Computed values

r2SCAN predicts that BaAl2TiO6 (space group P4/mmm) has a D_calc of 5.420 g/cm3, an average nearest-neighbor distance of 1.981 Å, an a of 3.727 Å, a length of lattice vector c of 7.392 Å and an average of the 12 shortest interatomic distances from the Ti site of 2.495 Å.
r2SCAN gives HfTi3VN5 (space group Cm) (+2% biaxial strain in the (100) plane) a volume per atom of 10.1 Å³/atom.
PET-OMat-S (machine-learned potential) gives NaLiCl2 (space group No. 123) a heat of formation of -1.92 eV per atom.
AM05 predicts that AgPd (space group No. 156) (ε_biax = +1.2% in the (11-20) plane) has a density of electronic states g(E) within roughly 0.2 eV on either side of the Fermi level of 0.710 states/eV per atom, a mean carrier speed at the Fermi energy of 4.447 10⁵ m/s, an energy relative to the unstrained structure of 3.280 meV atom⁻¹ and an average in-plane stress (tensile positive) of 2.746 GPa.
SevenNet-0 (machine-learned potential) gives MoSiC2 (space group No. 115) a B_0 of 188 GPa.
PBEsol predicts that RbLiNb2S6 (space group No. 155) has a heat of formation of -0.94 eV per atom.
optB88-vdW gives PtCu6 (space group No. 166) (remark: doubtful: it includes the strain energy of another functional's geometry) a heat of formation of -0.02 eV per atom.
r2SCAN predicts that RuPdNi2Ge4 (space group No. 6) (ε_biax = +0.5% in the (001) plane) has a density of electronic states g(E) within roughly 0.2 eV on either side of the Fermi level of 0.340 states/eV per atom, an energy relative to the unstrained structure of 0.498 meV atom⁻¹ and an average in-plane stress (tensile positive) of 1.148 GPa.